DFT results

Within r2SCAN meta-GGA, Sc8RhPd2 (C2/m) is found to have a colour CIELAB (L*) of 74, a colour CIELAB (a*) of 2, a colour CIELAB (b*) of 8 and a colour CIELAB (C*) of 9.
Within r2SCAN meta-GGA, CuRh2Sb (I4/mmm) is found to have a colour CIELAB (L*) of 77, a colour CIELAB (a*) of 0.00, a colour CIELAB (b*) of 6 and a colour CIELAB (C*) of 6.